DFT results

Calculations on Ti5Sb3 (space group P6_3/mcm, no. 193) with GGA-PBE yield a largest atomic magnetic moment of 0.28 μB, a magnetic polarization J of 0.09 T, an absolute value of the spin polarization at EF of 20 % and an energy of the lowest non-ferromagnetic order relative to the ferromagnetic state of 2 meV per magnetic atom. With GGA-PBE, we obtain for CsFe2Ni4Se2 (space group P4/mmm) a largest atomic magnetic moment of 2.97 μB, a magnetic polarization J of 0.00 T, an absolute value of the spin polarization at EF of 0.0 % and an energy of the lowest non-ferromagnetic order relative to the ferromagnetic state of 0.0 meV per magnetic atom. With r²SCAN, we obtain for Na2Mn4CdP4 (space group Pmm2, no. 25) a largest atomic magnetic moment of 3.84 μB, a magnetic polarization J of 0.00 T and an energy of the lowest non-ferromagnetic order relative to the ferromagnetic state of -485 meV per magnetic atom. With r²SCAN, we obtain for AlTiSe3 (space group Pnma) (remark: the magnetic order is undecided) a largest atomic magnetic moment of 0.78 μB, a magnetic polarization J of 0.00 T, an absolute value of the spin polarization at EF of 0.0 % and an energy of the lowest non-ferromagnetic order relative to the ferromagnetic state of -3 meV per magnetic atom.